an isolated pair of neutral Re and Tl atoms, lowest electronic state found, spin-unrestricted by scalar-relativistic r2SCAN (remark: spin-contaminated, so the true ground state's may differ) => number of spin-up minus spin-down electrons with the atoms 1.4 Å apart 2, number of spin-up minus spin-down electrons with the atoms 1.6 Å apart 2, number of spin-up minus spin-down electrons with the atoms 1.8 Å apart 2, number of spin-up minus spin-down electrons with the atoms 2.2 Å apart 4, number of spin-up minus spin-down electrons with the atoms 2.6 Å apart 4
one additional Ar atom incorporated in an amorphous TiSi matrix, in one cell, at the highest saddle of the easiest endless path, with nearby atoms Ti 2.34, Ti 2.40, Ti 2.45, Si 2.68 Å away, without zero-point energy by PBEsol on rescaled r2SCAN geometries (remark: not checked against measurements; the chain of hops may not join up in DFT; for H in metallic glasses such barriers are mostly above the measured ones; a learned potential made the glass) => Q_perm per atom, from Ar gas 6.68 eV
Hf0.5Zr0.5O2 (polar orthorhombic, No. 29) doped with Y and Ta on 6.25% and 6.25% of the cation sites respectively, (001) film, -2% biaxial strain, Hf14Zr14Y2Ta2O64 SQS cell, homogeneous polarization switching via the tetragonal phase by r2SCAN+rVV10 (remark: not checked against measurements) => ferroelectric switching barrier 53.4 meV per formula unit, ΔE(reversed − initial), same dopant site occupancy -4.6 meV per formula unit, ferroelectric polarization Ps along c, half of the total reversal 2P_s 59.3 μC/cm²
reaction Cu(hfac)2* + O* → Cu(hfac)* + CF3C(O)2CHC(CF3)O* on Cu(111), hfac: hexafluoroacetylacetonate by rev-vdW-DF2 (remark: this method puts whole depositions too far uphill) => reaction energy with each species adsorbed separately -0.06 eV
4H-SiC (P63mc), interstitial Rh, 4H polytype, charge +1, spin 1, about C3v symmetry, nucleus: C with 4 Si at 1.85 to 2.04 Å and 1 Rh at 2.19 Å, 2.19 Å from the atom with the most spin, mean of 3 alike by DD-PBE0 on HSE06 geometries (remark: the ground state is unsure) => A_iso(¹³C) 14.5 MHz, b(¹³C) (where A∥ = a + 2b) 2.93 MHz, spin density integrated over the atom's Voronoi cell 0.046 electrons
amorphous phase of In-Ga-Zn-O with 1:3:2 cation stoichiometry, Zn atom (bonded to 4 O; 2.92 Å from the defect) at an O vacancy holding one H (charge -1; as H on metal; the missing O was bonded to 2 Ga and 1 Zn; nearest metals Ga at 1.5 Å, Ga at 1.7 Å, Zn at 2.3 Å, Ga at 3.2 Å and Ga at 3.3 Å) by r2SCAN meta-GGA (remark: not checked against measurements; a learned potential made the glass; metals trap two of the electrons, and in HSE06 such forms are almost never as stable as charge +1; without the cell's charged background, about 0.2 eV higher per unit of positive charge; with the core hole its sign may differ) => Zn 1s BE shift (initial state only) vs. mean Zn BE of the defect-free film 0.30 eV, initial-state Zn 1s core-level binding energy shift relative to the same atom in the defect-free structure 0.07 eV
polar orthorhombic (Pca21) HfO2 with Ba on 6.25% of the cation sites and compensating vacancies on 3.12% of the O sites, (001) film at 0% biaxial strain, one quasi-random Hf30Ba2O62 cell, uniform polarization reversal with oxygen crossing the cation planes, through Pbcm by r2SCAN+rVV10 => mean displacement of the anion sublattice relative to the cation sublattice 0.646 Å, effective charge of an anion over its travel -2.06 e
S on As's site with added H near the interface of Al2O3 on As-terminated In0.5Ga0.5As(001), in the In0.5Ga0.5As, 4.0 Å away from interface 1 with Al2O3, top (001) face, arsenic termination by r2SCAN meta-GGA (remark: one site in one model; not checked against measurements) => binding energy of H relative to a free H atom (positive if bound), charge state +1 before and after binding 1.17 eV, binding energy of H relative to a free H atom (positive if bound), charge state 0 before and after binding 2.45 eV, binding energy with respect to free atomic hydrogen (positive if favorable) for a Fermi level at the In0.5Ga0.5As valence band edge 1.74 eV, energy cost of removing the bound H as a free atom with EF at mid-gap of In0.5Ga0.5As 1.84 eV, H binding energy Eb (free-atom reference, positive if bound, EF at the In0.5Ga0.5As CBM) 1.93 eV
hydroxylated hexagonal La2O3(0001), with 10.0 OH per nm², reaction O-ZrCl3* + H2O → O-ZrCl2(OH)* + HCl (co-reactant's ligand exchange; following O-H* + ZrCl4 → O-ZrCl3* + HCl; the grafted Zr is bonded to one O and two OH of the surface), 1.20 nm² cell by r2SCAN+rVV10 (remark: not checked against measurements) => adsorption energy before reaction, E(adsorbed) − E(separated) -0.97 eV, reaction energy ΔE, separated reactants → separated products 0.62 eV, product-complex energy relative to the separated reactants (products adsorbed, not yet desorbed) 0.00 eV, desorption energy E_des (gaseous product) 0.62 eV
theta-alumina, N_O defect, O site, CN = 3 (Al), d_avg = 1.79 Å, M = 0 μB (q = +1), 1 μB (q = 0) by r2SCAN + one-dimensional multiphonon theory with HSE06 coupling (remark: such values missed their lab check badly, and real capture can be far faster) => direct nonradiative multiphonon hole capture cross section at T = 300 K, initial charge state 0 1.4e-20 cm²
α-cristobalite SiO2(101) with 4.9 single silanols per nm², C atom (in C6H17N3Zr; bonded to 3 H and N; one of 5 alike) of the adsorbed product of the step O-Zr(NMe2)3* + O → O-Zr(NMe2)2(NMeCH2)* + OH (earlier: Zr(NMe2)4 binds at O-H and loses NMe2 as HNMe2), coverage 0.61 per nm² by r2SCAN ΔSCF on r2SCAN+rVV10 geometries (remark: its lab check passed, but had no case like this; the product may have lower forms) => EB(C 1s) (adsorbate-free surface E_vac = 0, calibrated to one experimental line) 290.72 eV
HfO2 (polar orthorhombic, No. 29) doped with Mg and W on 6.25% and 6.25% of the cation sites respectively, fully relaxed, one Hf28Mg2W2O64 SQS, lowest unconstrained polarization switching pathway found for 32 f.u. by r2SCAN+rVV10 (remark: not checked against measurements) => ferroelectric switching barrier 51.2 meV per formula unit
hafnium nitride (HfN) (Fm-3m, No. 225), free-standing [110] NW (diameter 0.8 nm), 14-atom Hf7N7 repeat unit, axial transport at 300 K by PBEsol on rescaled r2SCAN geometries (remark: not checked against measurements) => conductance in the ballistic limit 4.41 G₀, ballistic Landauer conductance per cross-sectional area G/A 0.685 ×10¹⁵ S/m², specific ballistic conductance (G/A) divided by its bulk value 0.586, σ/σ_bulk in the constant relaxation time approximation with τ = τ_bulk 0.190, relative contribution of the majority spin channel to the total ballistic conductance 55 %
Ni-doped Σ9 (221)[1-10] symmetric tilt grain boundary in bcc Mo, solute concentration per unit boundary area: 1.12 nm⁻² by RPBE (remark: the same calculation in r2SCAN missed its lab check) => segregation energy at the most stable site, relative to the most stable site in bulk Mo (negative = bound) -1.75 eV
1T-hafnium disulfide, K_Hf defect by HSE06 hybrid DFT (remark: a lower state may be missing) => lowest stable charge state q -3 e
interstitial hydrogen near the interface between amorphous HfO2 and monolayer WS2, 6.0 Å into the amorphous HfO2 from interface 1, bonded to 1 O at charge +1, bonded to 2 Hf at charge -1, Fermi level at the VBM of monolayer WS2, against H2 molecules by HSE06+D3(BJ) (remark: one site in one model; not checked against measurements) => defect formation energy in charge state 0 2.42 eV, defect formation energy in charge state -1 3.36 eV
a-Ga-Zn-O (cation ratio Ga:Zn = 2:1), O atom (bonded to 2 Ga and 1 Zn at 1.83 to 1.94 Å), quenched sample no. 6, free of defects by r2SCAN meta-GGA (remark: such values missed their lab check; a learned potential made the glass) => NQCC C_Q for ¹⁷O 5.64 MHz, electric field gradient asymmetry parameter 0.15
(110)-oriented InP with a clean surface, etch step (*F)(*P)(*PF)2InF2 → the surface without it + InF3(g) (InF3 leaving; once the site has reacted with 3 F2), periodic surface cell, 1.47 nm² in area by rev-vdW-DF2//r2SCAN+rVV10 (remark: not checked against measurements; it's only for a move to another site; other bonds change too) => reaction energy excluding product desorption 0.30 eV
unfunctionalized MgO(100), ordered monolayer of the thiol C10H5F17S (R-SH → RS* + H*, R = 1H,1H,2H,2H-perfluorodecyl, H* on a surface anion), surface density 3.79 molecules per nm², 2 in each cell by r2SCAN+rVV10 on rev-vdW-DF2 geometries (remark: this kind of calculation missed its lab check; such changes were mostly too negative; protons moved, so the layer isn't quite the equation's product) => change in work function after coating, taken as the vacuum-level step with band bending neglected 2.14 eV
β-Si3N4(0001) with 6.0 NH2 and 6.0 NH per nm², band of the Si-N stretch of NH bonded to Mo and Si (mixed with the Si-N stretch of NH2 bonded to Si; Mo-N stretch of NH bonded to Mo and Si; one mode per cell) at the reacting site after the step N-H* + Mo(NtBu)2(NMe2)2 → N-Mo(NtBu)2(NMe2)* + HNMe2, 1.5 nm² cell by DFT (PBEsol) (remark: not checked against measurements; the product may have lower forms; rough, from few k-points) => total in-plane IR intensity per cell (both components added) 160 km/mol
baddeleyite (zirconia), Al_Zr–Vac_O center, charge 0, spin 1/2, on the O site with 3 Zr at a mean 2.09 Å, about C1 symmetry, nucleus: O with 3 Zr at 2.05 to 2.15 Å, 4.55 Å from the atom with the most spin by HSE06 hybrid DFT => ¹⁷O A-tensor eigenvalue of smallest magnitude -2.33 MHz, principal component of A(¹⁷O) with the second-largest magnitude -2.75 MHz, ¹⁷O A-tensor eigenvalue of largest magnitude -13.1 MHz, core spin-polarisation contribution to A_iso(¹⁷O) 2.31 MHz
gaseous triazole, name: 1,2,4-triazole by G0W0@ωB97X-D3(BJ)//ωB97X-D3(BJ) => ionisation energy of occupied level 1, counted from the highest, degenerate levels grouped 10.3 eV, ionisation energy of occupied level 2, counted from the highest, degenerate levels grouped 10.9 eV, ionisation energy of occupied level 3, counted from the highest, degenerate levels grouped 11.1 eV, ionisation energy of occupied level 4, counted from the highest, degenerate levels grouped 12.3 eV, ionisation energy of occupied level 5, counted from the highest, degenerate levels grouped 15.1 eV, ionisation energy of occupied level 6, counted from the highest, degenerate levels grouped 15.8 eV
(10-10) face of AlN with no preadsorbed species, etch step CF3I(g) → CF2 (on 1 Al) + F (on 1 Al) + I (on 1 Al), where the CF2 is held only through its F, with no bond from its C to the surface (CF3I breaking its C-I bond), simulation box with 0.93 nm² in-plane area by transition-state theory on RPBE//r2SCAN+rVV10 (remark: not checked against measurements) => log₁₀ of the barrier-crossing rate (s⁻¹ per free site) from the gas phase at 250 °C and 1 Torr -6.0, log₁₀ of the barrier-crossing rate (s⁻¹ per free site) from the gas phase at 600 °C and 1 Torr -2.9, log₁₀ of the surface reaction rate constant k (s⁻¹) from the adsorbed state at 25 °C -7.3, log₁₀ of the surface reaction rate constant k (s⁻¹) from the adsorbed state at 250 °C 1.3, log₁₀ of the surface reaction rate constant k (s⁻¹) from the adsorbed state at 600 °C 5.8
h-BN (P63/mmc), Mg on B's site next to a vacancy of N, at the measured lattice, charge -1, spin 1/2, about Cs symmetry, nucleus: B with 3 N at 1.43 Å, 2.42 Å from the atom with the most spin by HSE06 hybrid DFT (remark: in a test radical the isotropic part was over 25% off the all-electron value) => principal ¹¹B hyperfine coupling constant of smallest magnitude 0.06 MHz, ¹¹B principal hyperfine component A2 (intermediate in magnitude) 1.29 MHz, ¹¹B principal hyperfine component Azz (largest in magnitude) 9.91 MHz, core-polarization correction to the ¹¹B Fermi-contact hyperfine coupling -5.23 MHz
individual Al atom on the (100) surface of Fe by transition-state theory on RPBE (remark: the same calculation in r2SCAN+rVV10 missed its lab check on barriers; the prefactor is assumed, and may be tenfold off) => exchange rate per path with a surface atom at 25 °C 1200 s⁻¹, exchange rate per path with a surface atom at 100 °C 110000 s⁻¹, exchange rate per path with a surface atom at 250 °C 1.7e+07 s⁻¹, exchange rate per path with a surface atom at 400 °C 2.9e+08 s⁻¹
gallium arsenide (GaAs) (F-43m, No. 216), Sb on As's site at the Ga core of the perfect 60° dislocation, Burgers vector 1/2⟨110⟩, line along ⟨110⟩, glide plane (111), core structure: glide set, with a 5/7 ring and a single period, one defect per 16.0 Å of line by r2SCAN meta-GGA => nearest-neighbor distance of Sb at the dislocation core, charge state 0 2.61 Å, Löwdin atomic charge of Sb at the dislocation core (defect charge state 0) 0.19 e, separation between the most favourable binding site and the centre of the dislocation core in charge state 0 3.3 Å, excess Voronoi volume of its most stable site in the clean dislocation core, for charge state 0 15.2 %
wurtzite gallium nitride (P63mc, No. 186), Ta_i defect, M_tot = 0 μ_B at q = +5, M_tot = 1 μ_B at q = +4 by HISS (remark: the same atoms are lower as another defect; an unsure charge correction; from an extrapolated curve; such barriers missed their lab check, and real ones can be far lower) => classical electron capture barrier at charge +5 from the configuration coordinate diagram 1.55 eV
RuCl2(CO)3* ⟶ RuCl(CO)3* + Cl* on a 3.7 nm⁻² Cl-precovered, Al-terminated RuAl(100) surface, slab area 1.07 × 10⁻¹⁴ cm² per cell by harmonic transition-state theory on RPBE//rev-vdW-DF2 (remark: the barrier may be too high, as the path starts above the reactants' lowest state; the search may have missed a lower arrangement of the layer; may be too fast, as any rise to the separated fragments isn't counted) => log10(k1/s⁻¹), forward step, T = 200 °C 1.9, log10(k1/s⁻¹), forward step, T = 300 °C 3.8, log10(k1/s⁻¹), forward step, T = 400 °C 5.1, log10(reaction probability per collision from the gas) at 300 °C, site blocking by the layer ignored 0.0
(2×2)-O/Ru(0001) (0.25 ML, hcp hollow), surface Ru atom (bonded to 9 Ru, and to Cl of the adsorbate; 1.2 Å below the adsorbate-free surface's top heavy atom; one of 2 alike) beside intact adsorbed WCl5, at a coverage of 0.99/nm² by PBEsol ΔSCF on r2SCAN+rVV10 geometries (remark: its lab check passed, but had no case like this) => Ru 3d5/2 BE (vs. EF, one-point calibration to experiment) 279.71 eV, binding energy offset of the ruthenium 3d5/2 photoemission peak from the substrate's own peak -0.29 eV
nitrided SiO2 on the polar faces of 4H-SiC, O atom (bonded to 2 Si at 1.59 to 1.70 Å with an angle of 134°; 1.8 Å from the defect's centre; 2.1 Å into the amorphous SiO2 from the interface at the C face (000-1) of 4H-SiC) at an O vacancy (charge +2; 1.5 Å into the amorphous SiO2 from the interface at the C face (000-1) of 4H-SiC) in a stack by HSE06 ΔSCF (remark: atoms' shifts narrowly missed their lab check; one small model of the interface) => EB − ⟨EB⟩ for O 1s (average taken inside the amorphous SiO2 without the defect) 1.97 eV
gaseous PEt2, name: diethylphosphorus by G0W0@ωB97X-D3(BJ)//ωB97X-D3(BJ) (remark: not checked against measurements) => ionisation energy of occupied level 1, counted from the highest, degenerate levels grouped 8.2 eV, ionisation energy of occupied level 2, counted from the highest, degenerate levels grouped 9.4 eV, ionisation energy of occupied level 3, counted from the highest, degenerate levels grouped 9.8 eV, ionisation energy of occupied level 4, counted from the highest, degenerate levels grouped 11.1 eV, ionisation energy of occupied level 5, counted from the highest, degenerate levels grouped 12.6 eV, ionisation energy of occupied level 6, counted from the highest, degenerate levels grouped 12.9 eV
the gas-phase protolysis ZrCl2F2 + HF → ZrClF3 + HCl by PW6B95-D3(BJ)//ωB97X-D3(BJ) (remark: the same calculation in ωB97M-V missed its lab check on activation energies) => ΔH‡(298 K) relative to separated reactants on the singlet surface -3.8 kJ/mol